First-principles data

Crystal, Symmetry, Case, Functional, Remark, Result
hexagonal Sr2Ag3In6(10-10) surface, P-62m, 21.9 Å thick film, HSE06, doubtful: it includes the strain energy of another functional's geometry, surface formation energy 0.7 J/m2
monoclinic Hf4ZnN2, P2_1/m, -, SCAN+rVV10, -, average DOS within approximately ±0.4 eV of the Fermi level 0.304 states/eV per atom
Ca2ZnO3, Cmc21, "(100) surface, 11.2 Å film", EV93, -, EA 1.4 eV
trigonal SrAlSiH(11-20) surface, P3m1, 16.8 Å thick film, HSEsol, doubtful: it includes the strain energy of another functional's geometry, surface formation energy 1.1 J/m2
orthorhombic WMo2Si6(0 0 1) surface, Fmmm, 20.3 Å thick film, HSE12+SOC, -, average DOS within approximately ±0.2 eV of the Fermi level 0.130 states/eV per atom
cubic MgZrIrIn(1 1 0) surface, F-43m, 9.3 Å thick film, r2SCAN, -, surface formation energy 1.6 J/m2
Ba4Ru3O10, Cmce, -, MACE-MPA-0 (machine-learned potential), -, GH 32.62 GPa; VRH-averaged elastic modulus E 87.10 GPa; ν (Hill average) 0.335
tetragonal MgNiIn5, P4/mmm, "neutral Mg vacancy (V_Mg), cell size N_atoms = 28", PBEsol, -, average DOS within approximately ±0.4 eV of the Fermi level 0.439 states/eV per atom
quadruple perovskite CaCu3Mn4O12, Im-3, -, N12, -, largest local spin magnetic moment μ_spin 2.409 μ_B
tetragonal Sc4ZrN4, I4/m, "neutral Zr vacancy (V_Zr), cell size N_atoms = 36", r2SCAN, -, average DOS within approximately ±0.4 eV of the Fermi level 0.335 states/eV per atom
Sc5Sb4S, I4/mmm, "(110) surface, 11.4 Å film", r2SCAN, -, surface formation energy 0.5 J/m2
ScZnRhO4, Imma, "neutral Zn-on-Sc antisite, 28-atom cell, from the pure elements", PET-OMat-S+D3(BJ) (machine-learned potential), -, formation energy 5.9 eV
orthorhombic MnCo2(0 0 1) surface, Cmcm, 5.8 Å thick film, vdW-DF2, doubtful: it includes the strain energy of another functional's geometry, surface formation energy 2.0 J/m2
ZrTiAg, -, "(101) film, about 10 Å thick", HSE06, -, work function Φ 3.7 eV
Ba4Zn, I4/m, -, HSE06, -, average DOS within approximately ±0.4 eV of the Fermi level 1.058 states/eV per atom
monoclinic NiCu2Al2(0 1 0) surface, Cm, 3.5 Å thick film, r2SCAN+rVV10, doubtful, average DOS within approximately ±0.2 eV of the Fermi level 0.328 states/eV per atom
orthorhombic CsCdZn3As3, Pmm2, "neutral Zn vacancy (V_Zn) (site 3 of 3), 32-atom simulation cell, with respect to the elemental phases", TM, doubtful: it includes the strain energy of another functional's geometry, formation energy 1.2 eV
hexagonal Sc2FeCo3, P6_3/mmc, -, PET-OMat-S (machine-learned potential), without LO-TO splitting, highest Γ-point phonon frequency 300 1/cm
hexagonal Ti3Co2Cu3, P-62m, "Au on the Cu site (Au_Cu), 1 out of 9", PBEsol, -, energy of substitution -0.7 eV
L12 AuCu3, -, "vanadium on the Cu site, 1 out of 24", r2SCAN, -, average DOS within approximately ±0.4 eV of the Fermi level 0.345 states/eV per atom; spin polarization near EF 12.93 %; largest local spin magnetic moment μ_spin 2.351 μ_B
orthorhombic YLuS3, Cmcm, -, PBEsol, -, cell volume per atom 21 Å^3/atom
Ca2ZnGa6, C2/m, "(110) surface, 5.0 Å film", HISS, doubtful, average DOS within approximately ±0.2 eV of the Fermi level 0.294 states/eV per atom
tetragonal Pt2Ge, I4/mmm, "neutral O in an interstitial position (O_i), 24-atom host supercell, Ge-rich regime", MACE-MPA-0 (machine-learned potential), -, formation energy 0.7 eV
D024 TiPd3, P63/mmc, "Gd substituting for Ti (site 2 of 2), 1 in 12", PBEsol, -, energy of substitution -0.6 eV